Relaxed structures from a DFT study of Sn at the Σ5 (310)[001] symmetric tilt grain boundary in fcc Ir

They can include metastable forms and reference structures, such as a clean host or a free molecule. Learned potentials proposed many of the starting structures, and made any amorphous part.

A periodic cell (Ir175Sn), relaxed in r2SCAN with the first 24 atoms held:
176
Lattice="7.69 6.0794 0 -7.69 6.0794 0 0 0 27.5599" pbc="T T T"
Ir -0.961 2.527 0.591
Ir 2.884 2.526 0.591
Ir -0.961 8.606 0.591
Ir 2.884 8.606 0.591
Ir -6.729 6.672 1.089
Ir -2.884 6.672 1.089
Ir 0.961 6.672 1.089
Ir 4.806 6.672 1.089
Ir -4.806 4.866 1.811
Ir -0.961 4.866 1.811
Ir 2.884 4.866 1.811
Ir -0.961 10.945 1.811
Ir -0.961 1.826 25.749
Ir -4.806 7.905 25.749
Ir -0.961 7.905 25.749
Ir 2.884 7.905 25.749
Ir -2.884 3.633 26.471
Ir 0.961 3.632 26.471
Ir -2.884 9.712 26.471
Ir 0.961 9.712 26.471
Ir -4.806 5.566 26.968
Ir -0.961 5.566 26.968
Ir 2.884 5.566 26.968
Ir 6.729 5.566 26.968
Ir -2.882 3.014 2.312
Ir 0.961 3.014 2.312
Ir -2.883 9.095 2.31
Ir 0.961 9.095 2.31
Ir -0.961 1.216 2.916
Ir -4.805 7.299 2.909
Ir -0.961 7.297 2.91
Ir 2.883 7.298 2.909
Ir -6.728 5.444 3.534
Ir -2.885 5.444 3.538
Ir 0.959 5.444 3.537
Ir 4.803 5.444 3.535
Ir -0.964 3.63 4.183
Ir 2.882 3.628 4.181
Ir -0.963 9.711 4.181
Ir 2.882 9.709 4.181
Ir 0.96 1.816 4.749
Ir 4.805 7.896 4.749
Ir -2.882 7.896 4.75
Ir 0.959 7.896 4.751
Ir -4.806 6.063 5.35
Ir -0.962 6.063 5.353
Ir 2.882 6.062 5.35
Ir 6.728 6.06 5.36
Ir -2.887 4.245 5.971
Ir 0.961 4.244 5.971
Ir 4.805 4.245 5.969
Ir 0.959 10.325 5.968
Ir -0.963 2.4 6.594
Ir 2.888 2.405 6.594
Ir -0.964 8.48 6.598
Ir 2.876 8.484 6.593
Ir -6.72 6.69 7.17
Ir -2.885 6.683 7.168
Ir 0.959 6.683 7.168
Ir 4.793 6.69 7.17
Ir -4.812 4.839 7.791
Ir -0.963 4.839 7.793
Ir 2.886 4.839 7.792
Ir -0.963 10.928 7.776
Ir -2.886 3.021 8.402
Ir 0.957 3.021 8.403
Ir -2.879 9.107 8.418
Ir 0.951 9.107 8.418
Ir -0.965 1.193 9.016
Ir -4.812 7.272 9.005
Ir -0.964 7.278 9.027
Ir 2.884 7.273 9.005
Ir -6.74 5.455 9.578
Ir -2.886 5.458 9.581
Ir 0.959 5.458 9.581
Ir 4.812 5.455 9.578
Ir -0.964 3.615 10.218
Ir 2.876 3.641 10.219
Ir -0.963 9.736 10.243
Ir 2.887 9.72 10.219
Ir -2.894 7.863 10.845
Ir 0.962 7.863 10.846
Ir 0.959 1.778 10.858
Ir 4.802 7.859 10.858
Ir -0.965 6.01 11.404
Ir -4.806 6.08 11.437
Ir 2.875 6.081 11.438
Ir 6.724 6.066 11.465
Ir -2.885 4.214 11.948
Ir 0.952 4.213 11.947
Ir 4.748 4.25 11.951
Ir 1.01 10.328 11.952
Ir -0.964 2.419 12.691
Ir 2.888 2.426 12.681
Ir 2.873 8.504 12.681
Sn -0.965 8.457 12.951
Ir -2.922 6.517 13.197
Ir 0.993 6.515 13.197
Ir -6.721 6.573 13.193
Ir 4.793 6.572 13.193
Ir -2.884 3.565 14.368
Ir 0.96 3.567 14.368
Ir -2.944 9.682 14.384
Ir 1.018 9.681 14.385
Ir -4.799 5.511 14.908
Ir -0.964 5.49 14.888
Ir 2.871 5.512 14.91
Ir 6.726 5.508 14.883
Ir 0.959 1.228 15.596
Ir -2.895 7.307 15.599
Ir 0.965 7.307 15.599
Ir 4.801 7.308 15.597
Ir -0.964 3.073 16.101
Ir 2.868 3.076 16.119
Ir -0.964 9.165 16.095
Ir 2.895 9.156 16.12
Ir -2.882 4.874 16.705
Ir 0.954 4.873 16.706
Ir 4.805 4.877 16.717
Ir 0.957 10.957 16.717
Ir -4.811 6.725 17.333
Ir -0.964 6.726 17.325
Ir 2.884 6.724 17.333
Ir 6.726 6.723 17.331
Ir -2.881 2.457 17.978
Ir 0.958 2.456 17.978
Ir -2.88 8.538 17.969
Ir 0.956 8.538 17.969
Ir -4.809 4.267 18.547
Ir -0.963 4.266 18.545
Ir 2.882 4.267 18.547
Ir -0.964 10.35 18.55
Ir -2.886 6.098 19.145
Ir 0.958 6.098 19.145
Ir -6.728 6.099 19.152
Ir 4.802 6.099 19.152
Ir -0.962 1.831 19.766
Ir -4.805 7.913 19.768
Ir -0.962 7.912 19.764
Ir 2.881 7.913 19.767
Ir -2.886 3.672 20.392
Ir 0.96 3.672 20.392
Ir -2.885 9.752 20.392
Ir 0.96 9.752 20.392
Ir -4.806 5.467 20.963
Ir -0.962 5.467 20.96
Ir 2.882 5.468 20.963
Ir 6.728 5.468 20.963
Ir 0.961 1.229 21.59
Ir -2.885 7.307 21.588
Ir 0.959 7.307 21.587
Ir 4.804 7.308 21.59
Ir -0.961 3.042 22.207
Ir 2.884 3.042 22.208
Ir -0.961 9.121 22.206
Ir 2.884 9.122 22.207
Ir -2.884 4.872 22.809
Ir 0.961 4.872 22.81
Ir 4.806 4.871 22.811
Ir 0.962 10.951 22.811
Ir -4.807 6.683 23.377
Ir -0.963 6.682 23.375
Ir 2.881 6.683 23.377
Ir 6.727 6.682 23.375
Ir -2.884 2.415 24.024
Ir 0.96 2.415 24.024
Ir -2.884 8.494 24.024
Ir 0.961 8.494 24.024
Ir -4.805 4.265 24.648
Ir -0.961 4.266 24.649
Ir 2.885 4.265 24.648
Ir -0.96 10.345 24.649
Ir -6.728 6.059 25.247
Ir -2.883 6.059 25.248
Ir 0.962 6.06 25.247
Ir 4.808 6.06 25.247

A periodic cell (Ir175Sn), relaxed in r2SCAN with the first 24 atoms held:
176
Lattice="7.69 6.0794 0 -7.69 6.0794 0 0 0 27.5599" pbc="T T T"
Ir -0.961 2.527 0.591
Ir 2.884 2.526 0.591
Ir -0.961 8.606 0.591
Ir 2.884 8.606 0.591
Ir -6.729 6.672 1.089
Ir -2.884 6.672 1.089
Ir 0.961 6.672 1.089
Ir 4.806 6.672 1.089
Ir -4.806 4.866 1.811
Ir -0.961 4.866 1.811
Ir 2.884 4.866 1.811
Ir -0.961 10.945 1.811
Ir -0.961 1.826 25.749
Ir -4.806 7.905 25.749
Ir -0.961 7.905 25.749
Ir 2.884 7.905 25.749
Ir -2.884 3.633 26.471
Ir 0.961 3.632 26.471
Ir -2.884 9.712 26.471
Ir 0.961 9.712 26.471
Ir -4.806 5.566 26.968
Ir -0.961 5.566 26.968
Ir 2.884 5.566 26.968
Ir 6.729 5.566 26.968
Ir -2.883 3.021 2.311
Ir 0.962 3.021 2.311
Ir -2.883 9.099 2.312
Ir 0.962 9.101 2.311
Ir -0.962 1.226 2.911
Ir -4.806 7.305 2.909
Ir -0.961 7.305 2.909
Ir 2.884 7.306 2.911
Ir -6.732 5.455 3.535
Ir -2.885 5.454 3.536
Ir 0.961 5.455 3.535
Ir 4.805 5.455 3.534
Ir -0.963 3.643 4.183
Ir 2.881 3.643 4.18
Ir -0.962 9.722 4.18
Ir 2.881 9.722 4.183
Ir 0.961 1.831 4.749
Ir -2.884 7.912 4.748
Ir 0.959 7.911 4.75
Ir 4.805 7.913 4.751
Ir 2.886 6.082 5.35
Ir -4.808 6.081 5.351
Ir -0.962 6.082 5.351
Ir 6.724 6.082 5.35
Ir -2.886 4.266 5.972
Ir 0.96 4.267 5.971
Ir 4.804 4.266 5.976
Ir 0.959 10.346 5.97
Ir -0.963 2.427 6.598
Ir 2.882 2.428 6.592
Ir -0.964 8.508 6.592
Ir 2.882 8.506 6.597
Ir -6.732 6.713 7.163
Ir -2.887 6.708 7.165
Ir 0.96 6.713 7.163
Ir 4.804 6.71 7.168
Ir -4.808 4.871 7.792
Ir -0.963 4.871 7.792
Ir 2.876 4.873 7.796
Ir -0.958 10.952 7.796
Ir -2.887 3.056 8.413
Ir 0.961 3.053 8.41
Ir -2.887 9.149 8.397
Ir 0.956 9.133 8.41
Ir -0.964 1.227 9.013
Ir -4.806 7.309 9.008
Ir -0.968 7.309 9.009
Ir 2.88 7.306 9.013
Ir -6.736 5.497 9.574
Ir -2.886 5.495 9.6
Ir 0.965 5.497 9.574
Ir 4.803 5.501 9.59
Ir -0.962 3.682 10.225
Ir 2.875 3.682 10.233
Ir -0.959 9.761 10.233
Ir 2.877 9.762 10.226
Ir -2.888 7.944 10.803
Ir 4.802 7.883 10.846
Ir 0.963 1.837 10.856
Ir 0.951 7.916 10.857
Ir -4.839 6.097 11.415
Ir -0.938 6.097 11.416
Ir 2.873 6.122 11.459
Ir 6.731 6.121 11.459
Ir -2.888 4.219 11.934
Ir 0.944 4.278 11.967
Ir 4.8 4.266 11.967
Ir 0.967 10.358 11.968
Ir -0.962 2.443 12.671
Ir 2.845 2.542 12.671
Ir 2.877 8.523 12.671
Ir -0.932 8.623 12.674
Ir -6.726 6.616 13.19
Sn -2.889 6.585 13.224
Ir 0.952 6.616 13.19
Ir 4.803 6.599 13.191
Ir -2.885 3.522 14.365
Ir 0.95 3.527 14.376
Ir -2.885 9.622 14.378
Ir 0.97 9.605 14.376
Ir -4.859 5.421 14.941
Ir -0.914 5.421 14.94
Ir 2.883 5.462 14.869
Ir 6.724 5.463 14.869
Ir 0.953 1.189 15.607
Ir 0.961 7.269 15.607
Ir 4.802 7.263 15.603
Ir -2.887 7.278 15.661
Ir -0.97 3.022 16.11
Ir 2.877 3.044 16.104
Ir -0.961 9.124 16.105
Ir 2.886 9.101 16.11
Ir -2.887 4.835 16.702
Ir 0.968 4.83 16.718
Ir 4.802 4.833 16.702
Ir 0.948 10.909 16.717
Ir -4.821 6.685 17.339
Ir -0.951 6.685 17.34
Ir 2.882 6.685 17.334
Ir 6.724 6.684 17.335
Ir -2.884 2.416 17.98
Ir 0.96 2.418 17.979
Ir -2.885 8.512 17.992
Ir 0.961 8.498 17.98
Ir -4.807 4.234 18.548
Ir -0.965 4.234 18.548
Ir 2.878 4.234 18.544
Ir -0.961 10.313 18.544
Ir -6.738 6.065 19.155
Ir -2.887 6.069 19.15
Ir 0.965 6.065 19.156
Ir 4.803 6.063 19.151
Ir -0.963 1.803 19.767
Ir -4.809 7.885 19.773
Ir -0.961 7.884 19.773
Ir 2.884 7.882 19.767
Ir -2.886 3.647 20.393
Ir 0.959 3.644 20.396
Ir -2.885 9.724 20.396
Ir 0.96 9.724 20.396
Ir -4.808 5.443 20.964
Ir -0.962 5.443 20.964
Ir 2.884 5.441 20.966
Ir 6.726 5.44 20.965
Ir 0.959 1.206 21.591
Ir -2.886 7.285 21.59
Ir 0.959 7.286 21.59
Ir 4.804 7.285 21.589
Ir -0.962 3.024 22.207
Ir 2.883 3.025 22.212
Ir -0.96 9.104 22.213
Ir 2.884 9.103 22.207
Ir -2.884 4.855 22.811
Ir 0.96 4.856 22.811
Ir 4.806 4.856 22.813
Ir 0.961 10.935 22.812
Ir -4.807 6.669 23.378
Ir -0.963 6.669 23.378
Ir 2.882 6.669 23.378
Ir 6.727 6.669 23.378
Ir -2.884 2.403 24.022
Ir 0.961 2.404 24.024
Ir -2.884 8.483 24.024
Ir 0.961 8.483 24.024
Ir -4.805 4.257 24.649
Ir -0.96 4.257 24.649
Ir -0.96 10.337 24.65
Ir 2.885 4.258 24.65
Ir -6.727 6.054 25.248
Ir -2.883 6.053 25.247
Ir 0.962 6.053 25.248
Ir 4.807 6.055 25.25

A periodic cell (Ir175Sn), relaxed in r2SCAN with the first 24 atoms held:
176
Lattice="7.69 6.0794 0 -7.69 6.0794 0 0 0 27.5599" pbc="T T T"
Ir -0.961 2.527 0.591
Ir 2.884 2.526 0.591
Ir -0.961 8.606 0.591
Ir 2.884 8.606 0.591
Ir -6.729 6.672 1.089
Ir -2.884 6.672 1.089
Ir 0.961 6.672 1.089
Ir 4.806 6.672 1.089
Ir -4.806 4.866 1.811
Ir -0.961 4.866 1.811
Ir 2.884 4.866 1.811
Ir -0.961 10.945 1.811
Ir -0.961 1.826 25.749
Ir -4.806 7.905 25.749
Ir -0.961 7.905 25.749
Ir 2.884 7.905 25.749
Ir -2.884 3.633 26.471
Ir 0.961 3.632 26.471
Ir -2.884 9.712 26.471
Ir 0.961 9.712 26.471
Ir -4.806 5.566 26.968
Ir -0.961 5.566 26.968
Ir 2.884 5.566 26.968
Ir 6.729 5.566 26.968
Ir -2.883 3.017 2.312
Ir 0.962 3.02 2.313
Ir -2.883 9.096 2.313
Ir 0.962 9.099 2.312
Ir -0.957 1.222 2.907
Ir -4.807 7.302 2.911
Ir -0.96 7.302 2.911
Ir 2.88 7.302 2.908
Ir -6.731 5.449 3.538
Ir 0.96 5.449 3.538
Ir -2.885 5.452 3.536
Ir 4.805 5.451 3.538
Ir -0.966 3.636 4.18
Ir 2.881 3.638 4.185
Ir -0.962 9.717 4.185
Ir 2.885 9.717 4.181
Ir 0.96 7.904 4.75
Ir 0.961 1.825 4.75
Ir -2.884 7.905 4.752
Ir 4.805 7.904 4.757
Ir -4.806 6.075 5.353
Ir -0.963 6.075 5.353
Ir 2.885 6.073 5.353
Ir 6.725 6.074 5.354
Ir -2.885 4.259 5.967
Ir 0.958 4.261 5.971
Ir 4.805 4.252 5.973
Ir 0.962 10.339 5.97
Ir -0.955 2.422 6.6
Ir 2.882 2.416 6.601
Ir -0.961 8.496 6.601
Ir 2.874 8.502 6.601
Ir -6.731 6.696 7.169
Ir -2.886 6.704 7.171
Ir 0.96 6.696 7.169
Ir 4.805 6.706 7.153
Ir -4.807 4.863 7.793
Ir -0.964 4.862 7.793
Ir 2.882 4.858 7.796
Ir -0.963 10.936 7.796
Ir 0.944 3.04 8.397
Ir -2.887 3.054 8.415
Ir -2.886 9.126 8.432
Ir 0.974 9.12 8.397
Ir -0.964 1.216 9.007
Ir -4.805 7.291 9.019
Ir -0.967 7.291 9.018
Ir 2.88 7.295 9.008
Ir 4.804 5.492 9.546
Ir -6.736 5.484 9.591
Ir -2.886 5.469 9.586
Ir 0.964 5.484 9.591
Ir -0.958 3.661 10.23
Ir 2.855 3.655 10.227
Ir -0.938 9.734 10.226
Ir 2.876 9.741 10.23
Ir -2.886 7.844 10.845
Ir 0.982 1.826 10.862
Ir 0.934 7.905 10.863
Ir 4.802 7.891 10.861
Ir 2.849 6.159 11.433
Ir 6.756 6.158 11.433
Ir -4.818 6.083 11.464
Ir -0.958 6.083 11.465
Ir -2.888 4.245 11.964
Ir 0.969 4.251 11.969
Sn 4.804 4.277 12.018
Ir 0.945 10.33 11.97
Ir 2.842 2.363 12.726
Ir -0.95 2.462 12.687
Ir -0.924 8.442 12.728
Ir 2.868 8.543 12.688
Ir -6.738 6.576 13.202
Ir -2.887 6.571 13.195
Ir 0.965 6.575 13.202
Ir 4.803 6.643 13.195
Ir -2.885 3.541 14.372
Ir 0.951 3.557 14.378
Ir -2.886 9.614 14.429
Ir 0.969 9.637 14.379
Ir -4.802 5.475 14.88
Ir -0.971 5.475 14.881
Ir 2.878 5.483 14.889
Ir 6.729 5.483 14.888
Ir 0.954 1.21 15.6
Ir -2.888 7.273 15.605
Ir 0.961 7.289 15.6
Ir 4.802 7.288 15.614
Ir -0.966 3.057 16.105
Ir 2.868 3.055 16.106
Ir -0.951 9.135 16.105
Ir 2.883 9.136 16.105
Ir -2.887 4.845 16.704
Ir 0.958 4.854 16.704
Ir 4.803 4.855 16.719
Ir 0.959 10.934 16.704
Ir -4.81 6.703 17.329
Ir -0.963 6.703 17.329
Ir 2.882 6.702 17.331
Ir 6.726 6.703 17.332
Ir -2.884 2.44 17.981
Ir 0.958 2.436 17.977
Ir -2.884 8.516 17.974
Ir 0.963 8.515 17.977
Ir -4.809 4.249 18.545
Ir -0.963 4.249 18.545
Ir 2.878 4.247 18.545
Ir -0.961 10.327 18.546
Ir -6.731 6.08 19.148
Ir -2.887 6.08 19.144
Ir 0.958 6.08 19.148
Ir 4.804 6.081 19.151
Ir -0.963 1.816 19.767
Ir -4.807 7.896 19.764
Ir -0.962 7.896 19.764
Ir 2.883 7.895 19.768
Ir -2.886 3.658 20.393
Ir 0.959 3.659 20.393
Ir -2.885 9.737 20.39
Ir 0.96 9.738 20.393
Ir -4.806 5.454 20.961
Ir -0.963 5.454 20.961
Ir 2.883 5.454 20.963
Ir 6.727 5.454 20.963
Ir 0.96 1.216 21.588
Ir -2.886 7.296 21.587
Ir 0.959 7.296 21.588
Ir 4.805 7.296 21.59
Ir -0.961 3.032 22.207
Ir 2.884 3.032 22.206
Ir -0.961 9.111 22.206
Ir 2.884 9.111 22.207
Ir -2.884 4.863 22.809
Ir 0.961 4.863 22.809
Ir 4.806 4.862 22.809
Ir 0.961 10.943 22.809
Ir -4.808 6.675 23.376
Ir -0.963 6.675 23.376
Ir 2.881 6.676 23.377
Ir 6.727 6.676 23.377
Ir -2.884 2.409 24.024
Ir 0.961 2.409 24.023
Ir -2.884 8.488 24.023
Ir 0.961 8.488 24.023
Ir -4.806 4.262 24.649
Ir -0.96 4.261 24.648
Ir 2.885 4.261 24.648
Ir -0.96 10.341 24.648
Ir -6.728 6.056 25.247
Ir -2.883 6.057 25.248
Ir 0.962 6.056 25.247
Ir 4.807 6.056 25.247

A periodic cell (Ir175Sn), relaxed in r2SCAN with the first 24 atoms held:
176
Lattice="7.69 6.0794 0 -7.69 6.0794 0 0 0 27.5599" pbc="T T T"
Ir -0.961 2.527 0.591
Ir 2.884 2.526 0.591
Ir -0.961 8.606 0.591
Ir 2.884 8.606 0.591
Ir -6.729 6.672 1.089
Ir -2.884 6.672 1.089
Ir 0.961 6.672 1.089
Ir 4.806 6.672 1.089
Ir -4.806 4.866 1.811
Ir -0.961 4.866 1.811
Ir 2.884 4.866 1.811
Ir -0.961 10.945 1.811
Ir -0.961 1.826 25.749
Ir -4.806 7.905 25.749
Ir -0.961 7.905 25.749
Ir 2.884 7.905 25.749
Ir -2.884 3.633 26.471
Ir 0.961 3.632 26.471
Ir -2.884 9.712 26.471
Ir 0.961 9.712 26.471
Ir -4.806 5.566 26.968
Ir -0.961 5.566 26.968
Ir 2.884 5.566 26.968
Ir 6.729 5.566 26.968
Ir -2.882 3.019 2.312
Ir 0.961 3.018 2.312
Ir -2.885 9.096 2.309
Ir 0.964 9.096 2.309
Ir -0.962 1.224 2.911
Ir -4.807 7.301 2.91
Ir -0.961 7.302 2.909
Ir 2.884 7.301 2.909
Ir -6.731 5.449 3.534
Ir -2.886 5.449 3.538
Ir 0.96 5.448 3.538
Ir 4.805 5.449 3.535
Ir -0.963 3.636 4.184
Ir 2.881 3.635 4.182
Ir -0.963 9.711 4.187
Ir 2.882 9.715 4.182
Ir -2.886 7.902 4.746
Ir 0.961 7.903 4.746
Ir 0.961 1.824 4.751
Ir 4.805 7.904 4.751
Ir 6.728 6.072 5.348
Ir -4.806 6.074 5.351
Ir -0.962 6.071 5.354
Ir 2.882 6.073 5.35
Ir -2.885 4.254 5.974
Ir 0.959 4.255 5.973
Ir 4.799 4.258 5.974
Ir 0.965 10.338 5.974
Ir -0.963 2.413 6.599
Ir 2.885 2.413 6.599
Ir -0.963 8.501 6.576
Ir 2.879 8.492 6.599
Ir -6.73 6.696 7.165
Ir -2.883 6.699 7.173
Ir 0.956 6.699 7.173
Ir 4.801 6.696 7.165
Ir -4.815 4.855 7.784
Ir -0.963 4.856 7.806
Ir 2.89 4.855 7.785
Ir -0.964 10.94 7.797
Ir -2.886 3.036 8.412
Ir 0.957 3.037 8.412
Ir -2.876 9.114 8.409
Ir 0.948 9.114 8.408
Ir -0.964 1.197 9.012
Ir -4.811 7.291 9.016
Ir -0.964 7.291 9.009
Ir 2.883 7.292 9.015
Ir -6.733 5.469 9.578
Ir -2.905 5.464 9.571
Ir 0.977 5.464 9.569
Ir 4.805 5.47 9.578
Ir -0.965 3.625 10.228
Ir 2.885 3.669 10.218
Ir -0.965 9.731 10.244
Ir 2.877 9.748 10.217
Ir 0.959 1.81 10.858
Ir -2.9 7.907 10.853
Ir 0.97 7.907 10.853
Ir 4.801 7.889 10.858
Ir -4.807 6.096 11.454
Ir 2.876 6.096 11.454
Ir 6.724 6.1 11.456
Sn -0.964 6.078 11.617
Ir -2.953 4.223 11.972
Ir 1.022 4.224 11.972
Ir 4.797 4.261 11.965
Ir 0.962 10.34 11.965
Ir -0.965 2.447 12.68
Ir 2.889 2.431 12.684
Ir 2.872 8.511 12.683
Ir -0.966 8.682 12.75
Ir -6.729 6.59 13.189
Ir -2.975 6.604 13.227
Ir 1.046 6.606 13.228
Ir 4.799 6.59 13.189
Ir -2.887 3.554 14.382
Ir 0.962 3.554 14.381
Ir -2.902 9.631 14.379
Ir 0.978 9.628 14.379
Ir -4.824 5.465 14.898
Ir -0.963 5.482 14.903
Ir 2.896 5.465 14.898
Ir 6.727 5.49 14.874
Ir 0.957 1.208 15.596
Ir -2.884 7.288 15.618
Ir 0.955 7.288 15.62
Ir 4.804 7.288 15.596
Ir -0.964 3.058 16.102
Ir 2.879 3.054 16.11
Ir -0.964 9.136 16.095
Ir 2.882 9.133 16.11
Ir -2.887 4.852 16.708
Ir 0.958 4.852 16.708
Ir 4.808 4.851 16.706
Ir 0.952 10.931 16.705
Ir -4.812 6.704 17.332
Ir -0.964 6.708 17.336
Ir 2.885 6.704 17.333
Ir 6.726 6.705 17.326
Ir -2.881 2.437 17.976
Ir 0.958 2.437 17.975
Ir -2.885 8.521 17.98
Ir 0.961 8.521 17.981
Ir -4.81 4.25 18.546
Ir 2.883 4.25 18.546
Ir -0.963 4.251 18.546
Ir -0.964 10.328 18.545
Ir -6.732 6.08 19.147
Ir -2.889 6.082 19.15
Ir 0.961 6.082 19.15
Ir 4.805 6.08 19.148
Ir -0.962 1.817 19.764
Ir -4.808 7.897 19.767
Ir -0.962 7.897 19.769
Ir 2.884 7.897 19.767
Ir -2.886 3.659 20.391
Ir 0.96 3.659 20.391
Ir -2.885 9.738 20.394
Ir 0.959 9.739 20.394
Ir -4.808 5.455 20.963
Ir -0.962 5.455 20.962
Ir 2.884 5.454 20.963
Ir 6.728 5.455 20.963
Ir 0.959 1.218 21.588
Ir -2.886 7.297 21.589
Ir 0.96 7.297 21.589
Ir 4.805 7.298 21.588
Ir -0.961 3.032 22.206
Ir 2.883 3.033 22.208
Ir -0.961 9.112 22.208
Ir 2.884 9.112 22.208
Ir -2.885 4.863 22.809
Ir 0.961 4.863 22.809
Ir 4.806 4.864 22.81
Ir 0.961 10.943 22.811
Ir -4.808 6.676 23.377
Ir -0.963 6.676 23.376
Ir 2.882 6.676 23.377
Ir 6.727 6.676 23.376
Ir -2.884 2.409 24.023
Ir 0.96 2.409 24.023
Ir -2.884 8.489 24.024
Ir 0.961 8.489 24.024
Ir -4.805 4.261 24.648
Ir -0.96 4.262 24.648
Ir 2.885 4.262 24.648
Ir -0.96 10.341 24.648
Ir -6.728 6.057 25.248
Ir -2.883 6.056 25.247
Ir 0.963 6.056 25.247
Ir 4.807 6.056 25.247

A periodic cell (Ir175Sn), relaxed in r2SCAN with the first 24 atoms held:
176
Lattice="7.69 6.0794 0 -7.69 6.0794 0 0 0 27.5599" pbc="T T T"
Ir -0.961 2.527 0.591
Ir 2.884 2.526 0.591
Ir -0.961 8.606 0.591
Ir 2.884 8.606 0.591
Ir -6.729 6.672 1.089
Ir -2.884 6.672 1.089
Ir 0.961 6.672 1.089
Ir 4.806 6.672 1.089
Ir -4.806 4.866 1.811
Ir -0.961 4.866 1.811
Ir 2.884 4.866 1.811
Ir -0.961 10.945 1.811
Ir -0.961 1.826 25.749
Ir -4.806 7.905 25.749
Ir -0.961 7.905 25.749
Ir 2.884 7.905 25.749
Ir -2.884 3.633 26.471
Ir 0.961 3.632 26.471
Ir -2.884 9.712 26.471
Ir 0.961 9.712 26.471
Ir -4.806 5.566 26.968
Ir -0.961 5.566 26.968
Ir 2.884 5.566 26.968
Ir 6.729 5.566 26.968
Ir -2.881 3.017 2.312
Ir 0.961 3.017 2.311
Ir -2.883 9.097 2.312
Ir 0.962 9.097 2.312
Ir -0.961 1.219 2.916
Ir -4.806 7.302 2.91
Ir -0.961 7.3 2.912
Ir 2.883 7.302 2.91
Ir -6.73 5.45 3.536
Ir -2.885 5.449 3.538
Ir 0.96 5.449 3.538
Ir 4.804 5.45 3.535
Ir -0.963 3.636 4.182
Ir 2.881 3.637 4.182
Ir -0.964 9.714 4.185
Ir 2.882 9.717 4.181
Ir 0.968 1.827 4.757
Ir -2.884 7.904 4.755
Ir 0.96 7.904 4.754
Ir 4.797 7.906 4.757
Ir 6.727 6.081 5.338
Ir -4.807 6.069 5.356
Ir -0.962 6.072 5.358
Ir 2.883 6.069 5.356
Ir -2.884 4.254 5.971
Ir 0.958 4.256 5.972
Ir 4.805 4.258 5.974
Ir 0.958 10.336 5.975
Ir -0.964 2.415 6.6
Ir 2.875 2.414 6.591
Ir -0.963 8.499 6.609
Ir 2.89 8.493 6.59
Ir -6.73 6.697 7.169
Ir -2.884 6.697 7.172
Ir 0.956 6.697 7.172
Ir 4.803 6.697 7.17
Ir -0.963 4.843 7.797
Ir -4.806 4.862 7.8
Ir 2.879 4.862 7.8
Ir -0.963 10.955 7.766
Ir -2.888 3.037 8.417
Ir 0.958 3.036 8.417
Ir -2.917 9.11 8.399
Ir 0.988 9.11 8.398
Ir -0.965 1.201 9.023
Ir -4.798 7.298 9.021
Ir -0.965 7.263 9.015
Ir 2.869 7.297 9.021
Ir -6.719 5.496 9.585
Ir -2.887 5.473 9.592
Ir 0.96 5.473 9.592
Ir 4.793 5.496 9.585
Ir -0.964 3.66 10.238
Ir 2.888 3.663 10.235
Ir 2.874 9.742 10.235
Sn -0.965 9.722 10.327
Ir 0.961 1.813 10.866
Ir -2.911 7.866 10.893
Ir 0.981 7.866 10.892
Ir 4.8 7.892 10.867
Ir -4.822 6.085 11.474
Ir -0.965 6.101 11.475
Ir 2.891 6.085 11.473
Ir 6.725 6.168 11.481
Ir -2.889 4.244 11.966
Ir 0.957 4.243 11.965
Ir 4.721 4.265 12.014
Ir 1.036 10.343 12.013
Ir 2.875 2.435 12.702
Ir -0.965 2.46 12.715
Ir 2.886 8.513 12.702
Ir -0.965 8.439 12.807
Ir -6.731 6.598 13.201
Ir -2.904 6.557 13.205
Ir 0.974 6.557 13.205
Ir 4.803 6.597 13.201
Ir -2.883 3.554 14.377
Ir 0.959 3.554 14.378
Ir -2.887 9.625 14.393
Ir 0.963 9.626 14.393
Ir -4.812 5.481 14.885
Ir -0.964 5.475 14.883
Ir 2.885 5.48 14.886
Ir 6.727 5.474 14.875
Ir 0.955 1.211 15.601
Ir -2.89 7.285 15.601
Ir 0.961 7.285 15.6
Ir 4.806 7.291 15.601
Ir -0.964 3.058 16.104
Ir 2.877 3.056 16.105
Ir -0.964 9.133 16.101
Ir 2.885 9.136 16.105
Ir -2.888 4.851 16.704
Ir 0.959 4.851 16.704
Ir 4.806 4.853 16.703
Ir 0.955 10.933 16.704
Ir -4.809 6.704 17.33
Ir -0.963 6.703 17.328
Ir 2.882 6.704 17.329
Ir 6.727 6.705 17.328
Ir -2.883 2.437 17.976
Ir 0.96 2.437 17.976
Ir -2.885 8.517 17.976
Ir 0.961 8.517 17.975
Ir -4.809 4.25 18.543
Ir -0.964 4.25 18.543
Ir 2.882 4.249 18.543
Ir -0.963 10.328 18.543
Ir -6.731 6.081 19.147
Ir -2.887 6.081 19.146
Ir 0.959 6.081 19.146
Ir 4.804 6.08 19.146
Ir -0.962 1.816 19.765
Ir -4.807 7.896 19.765
Ir -0.962 7.896 19.763
Ir 2.884 7.896 19.764
Ir -2.885 3.659 20.391
Ir 0.96 3.659 20.391
Ir -2.885 9.738 20.39
Ir 0.96 9.738 20.391
Ir -4.807 5.454 20.961
Ir -0.962 5.454 20.96
Ir 2.883 5.454 20.961
Ir 6.728 5.453 20.962
Ir 0.96 1.217 21.587
Ir -2.885 7.296 21.587
Ir 0.959 7.296 21.587
Ir 4.805 7.296 21.587
Ir -0.961 3.032 22.205
Ir 2.884 3.032 22.206
Ir -0.961 9.111 22.206
Ir 2.884 9.111 22.206
Ir -2.884 4.863 22.808
Ir 0.961 4.863 22.809
Ir 4.806 4.863 22.809
Ir 0.961 10.943 22.808
Ir -4.808 6.676 23.376
Ir -0.963 6.675 23.376
Ir 2.882 6.676 23.376
Ir 6.727 6.676 23.376
Ir -2.884 2.409 24.022
Ir 0.961 2.409 24.023
Ir -2.884 8.488 24.022
Ir 0.961 8.488 24.023
Ir -4.806 4.262 24.648
Ir -0.961 4.261 24.648
Ir 2.885 4.261 24.648
Ir -0.961 10.341 24.649
Ir -6.728 6.056 25.247
Ir -2.882 6.056 25.247
Ir 0.962 6.056 25.247
Ir 4.807 6.057 25.247
